BEEF-vdW predicts that Hf4AsC2S [P-6m2] has a formation energy of -1.17 eV/atom.
SevenNet-l3i5 (machine-learned potential) predicts that Ru3As2P10 [P1] has a volume of 16.4 Å³/atom.
MACE-MPA-0 (machine-learned potential) gives MgHgTe2 (magnesium mercury telluride) [Amm2] a formation energy of -0.49 eV/atom.
In the lab, Cu2SnTe3 (phase not stated) shows a formation enthalpy of -118.7 kJ/mol (298 K, EMF). hybrid DFT (HSE06) gives Cu2SnTe3 (copper tin telluride) [Imm2] (remark: doubtful: it includes the strain energy of another functional's geometry) a formation energy of -0.25 eV/atom.
HISS+SOC gives Cu3Au-type Pt3Sn (+0.5% biaxial strain parallel to (111)) (remark: without LO-TO splitting) a highest zone-center phonon frequency of 179 cm-1.
DFT-PBEsol gives Cd3ZnS3Te [Pm] (+0.5% biaxial strain in the (010) plane) (remark: without LO-TO splitting) a highest zone-center phonon frequency of 299 cm-1.
DFT-PBEsol predicts that barium hexafluoroplumbate(IV) [R-3] has a formation energy of -2.71 eV/atom.
DFT (r2SCAN) gives the Hf-Zr compound HfZr2 [P-6m2] a formation energy of 0.03 eV/atom.
PET-MAD-S 1.6 (machine-learned potential) predicts that InAl2GaAsBi3 [Pm] (pressure: 2 GPa) (remark: without LO-TO splitting) has a highest zone-center phonon frequency of 327 cm-1.
DFT (r2SCAN) predicts that Na3AlP2 [Ibam] has a highest zone-centre vibration of the computed cell of 409.2 cm⁻¹.
DFT-PBEsol predicts that YTi2InC (yttrium titanium indium carbide) [P4/mmm] (at the lattice parameters of ScTi2InC) has a density of states within about 0.2 eV of the Fermi level of 0.649 states/eV per atom, a Drude plasma energy (mean over directions) of 3.346 eV, a Drude plasma energy (in the basal plane) of 3.285 eV, a Drude plasma energy (along c) of 3.464 eV, a resistivity times mean free path, ρλ (mean over directions) of 14.61 10⁻¹⁶ Ω m² and a resistivity times mean free path, ρλ (in the basal plane) of 14.40 10⁻¹⁶ Ω m².
DFT-PBEsol predicts that InAlBAs3 [P3m1] has a bulk modulus of 73 GPa.
DFT-PBEsol predicts that wolframite-type gallium orthoniobate has a long-wavelength refractive index (mean over directions) of 2.344.
hybrid DFT (HSE06) gives the Ca-Mg-Zn-Al compound CaMgZnAl [F-43m] a volume of 21.5 Å³/atom.
DFT (r2SCAN) predicts that the Mg-Zn compound Mg5Zn [P-62m] has a density of states within about 0.2 eV of the Fermi level of 0.330 states/eV per atom, a Drude plasma energy (mean over directions) of 6.420 eV, a Drude plasma energy (in the basal plane) of 6.042 eV, a Drude plasma energy (along c) of 7.117 eV, a resistivity times mean free path, ρλ (mean over directions) of 12.20 10⁻¹⁶ Ω m² and a resistivity times mean free path, ρλ (in the basal plane) of 13.63 10⁻¹⁶ Ω m².
hybrid DFT (HSE06) predicts that MgTi2C (magnesium titanium carbide) [R3m] has a density of states within about 0.2 eV of the Fermi level of 0.440 states/eV per atom and a mean Fermi velocity of 4.160 10⁵ m/s.